Calculated properties

We ran r2SCAN+rVV10 on an O vacancy near the amorphous-Al2O3/bixbyite-In2O3(001) interface (2.5 Å into the bixbyite In2O3 from interface 2, total charge 0, reaction: the O vacancy + H2 → 2 H on its cations) (remark: one path at one site in one model; not checked against measurements) and found that its forward reaction barrier is 0.32 eV, its reverse activation energy is 1.26 eV and its reaction energy, ΔE is -0.94 eV.
When a substrate-free film of 16 cation planes cut parallel to (110) from a halite-type ZnO crystal (Fm-3m) (bare) is calculated with r2SCAN+rVV10 (remark: not checked against measurements), the average bond length d_avg of surface O coordinated to 4 metal atoms is 2.08 Å and the average Bader charge of surface O_4c is -1.23 e.
We ran r²SCAN on a vacancy of O next to a vacancy of O in InGaZnO4 in P2/m (with its cations ordered, in its lowest form at each charge) (remark: not checked against measurements) and found that its relaxation volume in charge state 0 is -12.2 Å^3, its slope of the defect formation energy versus biaxial strain in the (001) plane (tensile positive) for charge state 0 is 243 meV/% and its strain coefficient of the formation energy for uniaxial stress along [100], tension positive, charge state q = 0 is 90 meV/%.
We ran ωB97M-V/SMD//B3LYP-D4 with no outer waters on C2H2N3⁻(aq) (singlet; ligand, in any protonation state: 1,2,3-triazole) and found that its highest occupied molecular orbital (HOMO) energy is -8.649 eV, its lowest unoccupied molecular orbital (LUMO) energy (state may be diffuse) is 1.586 eV, its continuum solvation free energy ΔG_solv is -267.9 kJ/mol and its electric dipole moment with respect to the center of mass is 5.22 D.
We ran r2SCAN+rVV10 on wurtzite-structure AlN containing 8.33 at.% magnesium and 8.33 at.% titanium relative to total cations ((0001) film at +1% biaxial strain, one quasi-random Al40Mg4Ti4N48 cell) and found that its mean Born effective charge of Al, ⊥ c is 2.58 e, its mean Z*_33 of Al (3 ∥ c) is 2.75 e, its mean Born effective charge of Mg, ⊥ c is 1.82 e, its mean Z*_33 of Mg (3 ∥ c) is 2.13 e, its mean Born effective charge of Ti, ⊥ c is 3.40 e and its mean Z*_33 of Ti (3 ∥ c) is 3.90 e.
When F on the O site adjacent to F on the O site (F_{O}–F_{O}) in α-quartz silicon dioxide (charge +1, spin 1/2, about C1 symmetry, nucleus: Si with 3 O at 1.59 to 1.60 Å, with the most spin) is calculated with r2SCAN on HSE06 geometries (remark: this charge is never the stable one), the net spin within the atom's Voronoi cell is 0.401 electrons.
We ran r²SCAN on a Rh interstitial defect (Rh_{i}) in β-silicon nitride in P63/m (net spin 1 μB at charge -2 and 0 μB at charge -3) (remark: one charge is never the lowest (negative U); the same atoms are lower as another defect; this method missed its lab check) and found that its transition level ε(2-/3-) measured from the VBM is 3.76 eV and its transition level ε(2-/3-) measured down from the CBM is 1.22 eV.
When interstitial H in amorphous In-Ga-Zn oxide (In:Ga:Zn = 5:1:6) (charge +1, as a hydroxyl whose O is bonded to Zn at 1.99 Å, Zn at 2.08 Å, Zn at 2.14 Å, with the next O 1.75 Å from H) is calculated with r²SCAN (remark: a learned potential made the glass; this method's wavenumbers just missed their lab check), the harmonic ν(O-H) is 3102 cm⁻¹, the interatomic distance of the O–H bond is 0.998 Å and the Q_B(H) is 0.62 e.
We ran ωB97M-V/C-PCM//B3LYP-D4 on the aqueous cleavage of the Si-O bond of Si(OSiH3)2(CH3)-OSiH3 (a cluster model of a low-k organosilicate) by water (helped by H3PO4) (3 further explicit waters, etchant at 1 mol/L, associative path) (remark: this method missed its lab check; the change with temperature is unreliable) and found that its log10 of the pseudo-first-order Eyring rate constant per bond in s⁻¹ at 80 °C and 1 mol/L etchant is -6.3 and its log10 of the pseudo-first-order Eyring rate constant per bond in s⁻¹ at 160 °C and 1 mol/L etchant is -4.7.
When gaseous Mo(MeCp)(CO)2 (name: dicarbonyl(methylcyclopentadienyl)molybdenum) is calculated with B2GP-PLYP-D3(BJ)//ωB97X-D3(BJ) (remark: not checked against measurements), the EA_v is 1.61 eV and the EA_adiab is 1.85 eV.
We ran RPBE//r2SCAN+rVV10 on the removal of one surface atom as Ti(g) on initially bare TiN(100) after substitution of 1.4 N/nm² by O (0.71 nm² cell) (remark: not checked against measurements; an upper bound) and found that its removal energy at the easiest site found, with any ligands taken from the surface is 7.48 eV.
We ran optB88-vdW//rev-vdW-DF2 on the reaction Co(Me-amd)2(g) + Al(C2H5)3(g) → CoAl(s) + 2 CH3CN(g) + 4 C2H4(g) + 2 HCN(g) + 9/2 H2(g) (Me-amd: N,N'-dimethylacetamidinate) (remark: this method missed its lab check, putting depositions too far uphill) and found that its electronic reaction energy ΔE_r is 6.27 eV, its thermodynamic driving force as ΔG of reaction at 200 °C, each gas at 1 bar is -1.84 eV, its thermodynamic driving force as ΔG of reaction at 300 °C, each gas at 1 bar is -3.24 eV and its thermodynamic driving force as ΔG of reaction at 400 °C, each gas at 1 bar is -4.63 eV.
We ran LC-ωPBE-D3(BJ)/SMD//B3LYP-D4 on the reaction in water of the HF2⁻ anion with the silicon nitride model compound Si(NHSiH3)2(OH)-NHSiH3 to break the Si–N bond (3 further explicit waters, etchant at 1 mol/L, associative path) (remark: this method missed its lab check; ωB97M-V's Si-N barriers are far below those from measured etch rates) and found that its Gibbs free energy of activation ΔG‡ at 25 °C for the greatest climb from the reactants or any previously reached minimum is 61.3 kJ/mol and its log10 of the pseudo-first-order Eyring rate constant per bond in s⁻¹ at 25 °C and 1 mol/L etchant is 2.0.
When the gas-phase dissociative ionization e⁻ + HNEt2 → CH3CH2NHCH2⁺ + CH3 + 2 e⁻ (parent molecule: diethylamine) is calculated with PBE0-D3(BJ)//ωB97X-D3(BJ), the E_th (thermochemical, 0 K) is 9.15 eV.
When monoclinic (P21/c) Hf0.5Zr0.5O2 with Ca on 3.12% of the cation sites and compensating vacancies on 1.56% of the O sites (clamped to the polar phase's (001) plane at -1% biaxial strain, in its own lowest orientation, one quasi-random Zr16Hf15CaO63 cell) is calculated with DFT-LDA (remark: not checked against measurements), the orientationally averaged static dielectric constant, clamped cell is 17.7, the static permittivity normal to the film at fixed strain, with its long axis along the film's normal and its twofold axis in the film's plane is 15.0, the mean optical dielectric constant is 5.10, the smallest eigenvalue of the static ε_r tensor at zero strain change is 14.8, the middle eigenvalue of the static dielectric tensor at fixed strain is 18.8 and the ε_max^S (static, largest principal value) is 19.6.
We ran RPBE ΔSCF on r2SCAN+rVV10 geometries on a C atom (bonded to O and Co, and to 2 Si and Ti of the surface) of intact adsorbed CoCp(CO)2 on bare, unpassivated (001) surface of the C54 polymorph of TiSi2 (coverage 0.64 per nm²) (remark: its lab check passed, but had no case like this; the thin slab distorts; the surface is metastable, as it has a lower form; at best metastable, as a reacted form is lower; a bond of the surface opens) and found that its E_B(C 1s) (E_F = 0, calibrated to one experimental line) is 284.27 eV.
We ran ωB97M-V//PBE0-D3(BJ) in PySCF on the gas-phase reaction CH3CHCHN(CH3)CH3 → CH3N(CH3)CHCHCH2 + H (remark: not checked against measurements) and found that its Δ_rH(298 K) is 351.9 kJ/mol.
We ran DD-PBE0 on r2SCAN+rVV10 geometries on Be-doped rock-salt MgO (5 Be replacing Mg in 16 formula units) (lowest arrangement found, stress-free, space group P1) (remark: not checked against measurements; the rock-salt cell is probably only metastable) and found that its calculated energy gap is 7.97 eV.
We ran B2GP-PLYP-D3(BJ)//ωB97X-D3(BJ) on gaseous SiH3SiH (name: silylsilylene) and found that its vertical IP is 8.70 eV and its adiabatic ionization energy (AIE) is 8.12 eV.
When Mg on the Al site (Mg_{Al}) in zirconium trialuminide in I4/mmm (the 4e Al site, D023 structure) is calculated with PBEsol + defect scattering theory (remark: not checked against measurements), the average residual resistivity per at.% over crystal directions, dilute limit is 3.02 μΩ cm per at.%.
We ran PBE0-D3(BJ)//ωB97X-D3(BJ) on gaseous InF2Cl (name: chlorodifluoroindium) (remark: not checked against measurements) and found that its vertical IP is 12.39 eV, its adiabatic ionization energy (AIE) is 11.67 eV, its EA_v is 1.36 eV, its EA_adiab is 2.46 eV and its vertical detachment energy (VDE) of the anion is 3.52 eV.
When a free-standing (001) slab of polar orthorhombic (Pca21) HfO2 with 6 cation layers (polar axis c, 1×2 cell, with 2 × (OH⁻ added on the positive face and H⁺ added on the negative face), doped with 1 Y for Hf and 1 interstitial H per 52 Å² cell, dopants in the middle layers) is calculated with r2SCAN+rVV10 (remark: not checked against measurements; includes a lasting rearrangement of the host; sensitive to the arrangement of H; the k-mesh can miss a band edge), the ionization potential (IP) on the positive-polarization side is 6.65 eV, the IP (P⁻ surface) is 5.78 eV, the P+ surface electron affinity is 2.52 eV, the E_vac − E_CBM at the negative polar face is 1.66 eV and the calculated energy gap (counting any surface states) is 4.13 eV.
When N on the Si site (N_{Si}) in zinc-blende Si0.5Ge0.5 (an ordered alloy, charge 0, spin 1/2, about Td symmetry) is calculated with DD-PBE0 on HSE06 geometries, the spin population summed over all Ge atoms is 0.57 electrons, the spin population summed over all N atoms is 0.09 electrons and the spin population summed over all Si atoms is 0.35 electrons.
When the loss of one Br atom from adsorbed MoBr3 to the Mo(111) surface, leaving MoBr2* and Br* is calculated with harmonic transition-state theory on r2SCAN+rVV10//rev-vdW-DF2 (remark: the same calculation in rev-vdW-DF2 missed its lab check on barriers; the saddle is mainly another motion than the bond's breaking), the lg(k_fwd/s⁻¹) at 200 °C is 10.9, the lg(k_fwd/s⁻¹) at 300 °C is 11.1, the lg(k_fwd/s⁻¹) at 400 °C is 11.3 and the log10 k_b (s⁻¹ per site, unit coverages) at 300 °C is 9.7.